compound	case	theory	remark	result
aqueous reaction C2H12O4Si4 (SMILES C[Si]1(C)O[SiH2]O[SiH2]O[SiH2]O1) + HF → SiF(CH3)2(OSiH2OSiH2OSiH2OH)	1 mol dm⁻³ in pure water, undissociated forms, no explicit solvent	ωB97M-V/SMD//B3LYP-D4	checked against only a few measurements; the continuum hydrates HF too weakly	Gibbs free energy of reaction at 25 °C -7.5 kJ/mol; electronic energy of reaction -43.8 kJ/mol
reaction ScCp2Cl* → ScCp2* + Cl* on Al/Sc-terminated Al3Sc(111) precovered with 10.3 H per nm²	surface cell area 2.03 nm²	r²SCAN+rVV10//rev-vdW-DF2	the same calculation in rev-vdW-DF2 missed its lab check on clean surfaces' barriers	transition-state energy relative to the adsorbed reactant 0.69 eV; TS energy shift, covered minus clean surface, gas-referenced 0.70 eV
non-polar orthorhombic (Pbcn) HfO2 with Y on 3.12% of the cation sites and P on 3.12% of the cation sites	stress-free, one quasi-random Hf30YPO64 cell	r2SCAN	not checked against measurements	shortest pseudocubic lattice parameter 4.906 Å; intermediate axis length of the pseudocubic unit cell 5.195 Å; largest pseudocubic lattice parameter 5.762 Å
m-ZrO2	nearest-neighbor Y_Zr–N_O pair, charge +3, spin 1/2, on the O site with 3 Zr at a mean 2.09 Å, about C1 symmetry, nucleus: Zr with 6 O at 2.07 to 2.20 Å and 1 N at 2.42 Å, 2.42 Å from the atom with the most spin	HSE06	-	quadrupolar coupling constant of ⁹¹Zr -48.6 MHz; EFG asymmetry parameter η 0.24; Voronoi spin population of the atom -0.004 electrons; local s-channel spin population (PAW-sphere projection) -0.001 electrons; integrated p spin density inside the atomic PAW sphere -0.001 electrons; N_d↑ − N_d↓ in the atom's PAW sphere -0.003 electrons
reactant complex of the gas-phase oxidative addition Ir(EtCp)(CO) + SiH2Cl2 → Ir(SiH2Cl)(EtCp)Cl(CO)	on the triplet surface	PW6B95-D3(BJ)//ωB97X-D3(BJ)	not checked against measurements; strong spin-orbit coupling is left out	H_rel (298 K, separated reactants as zero) -32.1 kJ/mol
initially clean monoclinic WO3(001) with 3.7 × 10¹⁴ O atoms per cm² replaced, each by 2 F atoms	1.08 nm² surface cell	r²SCAN+rVV10	a rebuilt layer, which a real surface needn't reach	mean atoms-in-molecules (AIM) charge by Bader partitioning for added F with W coordination number 1 -0.60 e; mean F-W bond length for added fluorine bonded to 1 W 1.855 Å
(2×1)-reconstructed Si0.5Ge0.5(100) surface with each dimer atom terminated by one chlorine atom	etch step (*Ge)(*Si)GeCl2 + H(g) → (*Si)GeHCl2 + *Ge• (H• breaking the Ge-Ge back bond; once the site has reacted with 1 Cl2), at a site with one Ge that starts bonded to Cl at 2.18, Cl at 2.27, Si at 2.44 and Ge at 2.52 Å, whose 2.52 Å bond breaks, 1.22 nm² cell	HSE06-D3(BJ)//r²SCAN+rVV10 with a ωB97M-V cluster correction	not checked against measurements; includes the strain of a crowded layer; one random arrangement of the alloy; other bonds change too	energy of reaction (infinitely separated reactants to product) -1.92 eV
4H-SiC	nearest-neighbor N_i–As_Si pair, 4H polytype, charge 0, C1 symmetry, local vibrational mode: the highest of 2, an asymmetric C-N-Si stretch	HSE06 at r²SCAN's lattice	-	harmonic frequency 1350 1/cm
monoclinic Ga2O3	point defect Se_O, charge +1, spin 1/2, on the O site with 3 Ga at a mean 1.91 Å, about C1 symmetry, nucleus: Se with 3 Ga at 2.32 to 2.51 Å and 1 O at 2.56 Å, part of the defect and with the most spin	r²SCAN on HSE06 geometries	this charge is never the stable one; the isotropic part lacks core polarization; in a test radical the isotropic part was over 25% off the all-electron value	Fermi contact hyperfine parameter a of ⁷⁷Se 301 MHz; anisotropic ⁷⁷Se hyperfine coupling constant b (A∥ = a + 2b) 298 MHz
polar orthorhombic Hf0.5Zr0.5O2 (space group Pca2₁)	(101) epitaxial film, biaxial strain of -2%, alloy modelled by one Hf16Zr16O64 SQS, spatially uniform switching where the spacer layers turn polar and the polar layers turn into spacers	r²SCAN+rVV10	-	transition-state cell volume normalized per cation site 34.19 Å³; calculated E_g (at the transition state) 4.80 eV
a-In-Ga-O (cation ratio In:Ga = 1:2)	O atom (bonded to 3 Ga; 2.89 Å from the defect) at an O vacancy holding two H (charge +2; as one H on metal and a hydroxyl; the missing O was bonded to 3 Ga; nearest metals Ga at 2.0 Å, Ga at 2.1 Å, Ga at 2.3 Å, Ga at 2.8 Å and Ga at 3.1 Å)	r2SCAN	such values missed their lab check; a learned potential made the glass	nuclear quadrupole coupling constant C_Q of ¹⁷O 5.79 MHz; EFG asymmetry parameter η 0.16
reaction Al(N(CH3)2)2* + ZrCl4* → Al(N(CH3)2)2Cl* + ZrCl3* on Al-terminated D023-ZrAl3(110)	-	r²SCAN+rVV10//rev-vdW-DF2	this method puts whole depositions too far uphill	ΔE of reaction with adsorbates at infinite separation 0.41 eV